Calculated properties

gas-phase dissociation GaMe2(hfac)⁺ → GaMe2⁺ + hfac, hfac: hexafluoroacetylacetonato; ωB97M-V//ωB97X-D3(BJ) (remark: not checked against measurements); ΔE of dissociation at 0 K: 1.74 eV
gas-phase dissociation InMe3(CO)⁺ → InMe2(CO) + CH3⁺; ωB97M-V//ωB97X-D3(BJ) (remark: not checked against measurements); ΔE of dissociation at 0 K: 4.62 eV
GeH3⁻ loss from Sn(GeH3)Cl3⁻ to form SnCl3 in the gas phase; ωB97M-V//ωB97X-D3(BJ) (remark: not checked against measurements); ΔE of dissociation at 0 K: 2.85 eV
gas-phase dissociation IrCp(PMe3)⁺ → IrCp⁺ + PMe3; ωB97M-V//ωB97X-D3(BJ) (remark: not checked against measurements); ΔE of dissociation at 0 K: 3.50 eV
the gas-phase dissociation Mo(CO)4(SMe2)⁺ → Mo(CO)3(SMe2) + CO⁺; ωB97M-V//ωB97X-D3(BJ) (remark: not checked against measurements; far from the other functionals); ΔE of dissociation at 0 K: 8.76 eV
gas-phase dissociation OtBu⁺ (rearranged) → tBu⁺ + O, parent molecule: tert-butoxyl radical; ωB97M-V//ωB97X-D3(BJ) (remark: not checked against measurements); ΔE of dissociation at 0 K: 4.76 eV
the gas-phase dissociation ZnBrI⁻ → ZnBr + I⁻; ωB97M-V//ωB97X-D3(BJ) (remark: not checked against measurements); ΔE of dissociation at 0 K: 1.51 eV
gas-phase dissociation GeCl3(NEt2)⁻ → GeCl2(NEt2) + Cl⁻; ωB97M-V//ωB97X-D3(BJ) (remark: not checked against measurements); ΔE of dissociation at 0 K: 1.60 eV
gas-phase dissociation FeCp(SiH3)(CO)2⁻ → Fe(SiH3)(CO)2⁻ + Cp; ωB97M-V//ωB97X-D3(BJ) (remark: not checked against measurements; the double hybrid and the other functionals disagree; spin-contaminated); ΔE of dissociation at 0 K: 2.79 eV
the gas-phase dissociation SiCl(OMe)3⁻ → SiCl(OMe)2⁻ + OCH3; ωB97M-V//ωB97X-D3(BJ) (remark: not checked against measurements; the ion is at best metastable); ΔE of dissociation at 0 K: 2.30 eV
gas-phase dissociation AlF3(CO)⁺ (in loosely held pieces) → AlF3 + CO⁺; ωB97M-V//ωB97X-D3(BJ) (remark: not checked against measurements; DFT may falsely share the charge between the ion's pieces); ΔE of dissociation at 0 K: 1.94 eV
reaction CuF(OH)⁺(g) → Cu(OH)⁺(g) + F(g); ωB97M-V//ωB97X-D3(BJ) (remark: not checked against measurements; a ground state's spin is unsure); ΔE of dissociation at 0 K: 1.94 eV
the gas-phase dissociation Sn(tBu)(NMe2)2⁻ → Sn(tBu)(NMe2) + NMe2⁻; ωB97M-V//ωB97X-D3(BJ) (remark: not checked against measurements); ΔE of dissociation at 0 K: 2.78 eV
gas-phase dissociation BMe(AsH3)⁺ → BMe + AsH3⁺; ωB97M-V//ωB97X-D3(BJ) (remark: not checked against measurements); ΔE of dissociation at 0 K: 3.15 eV
Ir(PH3)⁺ + CO dissociation channel of isolated Ir(CO)(PH3)⁺; ωB97M-V//ωB97X-D3(BJ) (remark: not checked against measurements; includes a large, rough spin-orbit shift); ΔE of dissociation at 0 K: 1.87 eV
gas-phase dissociation In(NEtMe)2⁺ → In(NEtMe)⁺ + NEtMe; ωB97M-V//ωB97X-D3(BJ) (remark: not checked against measurements; the ion is at best metastable); ΔE of dissociation at 0 K: 1.42 eV
the gas-phase dissociation Y(NH2)⁺ → Y + NH2⁺; ωB97M-V//ωB97X-D3(BJ) (remark: not checked against measurements; an atom's spin-orbit lowering may be too small); ΔE of dissociation at 0 K: 9.27 eV
reaction SnCl3(NiPr2)⁺(g) → SnCl2(NiPr2)(g) + Cl⁺(g); ωB97M-V//ωB97X-D3(BJ) (remark: not checked against measurements; the ion is at best metastable); ΔE of dissociation at 0 K: 8.38 eV
SeCl⁺ + CF3 dissociation channel of isolated Se(CF3)Cl⁺; ωB97M-V//ωB97X-D3(BJ) (remark: not checked against measurements); ΔE of dissociation at 0 K: 2.24 eV
gas-phase dissociation Si(O)Me⁻ → SiO + CH3⁻; ωB97M-V//ωB97X-D3(BJ) (remark: not checked against measurements); ΔE of dissociation at 0 K: 2.73 eV
the gas-phase dissociation Ti(GeH3)Cl3⁻ → TiCl3 + GeH3⁻; ωB97M-V//ωB97X-D3(BJ) (remark: not checked against measurements); ΔE of dissociation at 0 K: 2.76 eV
gas-phase reaction MoF5Cl⁻ → MoF5 + Cl⁻; ωB97M-V//ωB97X-D3(BJ) (remark: not checked against measurements); ΔE of dissociation at 0 K: 2.77 eV
gas-phase dissociation Ir(allyl)⁻ → Ir + allyl⁻; ωB97M-V//ωB97X-D3(BJ) (remark: not checked against measurements; unsure, as CCSD(T) disagrees; includes a large, rough spin-orbit shift); ΔE of dissociation at 0 K: 3.08 eV
ZrCl4⁺ + H2O dissociation channel of isolated ZrCl4(OH2)⁺; ωB97M-V//ωB97X-D3(BJ) (remark: not checked against measurements); ΔE of dissociation at 0 K: 1.77 eV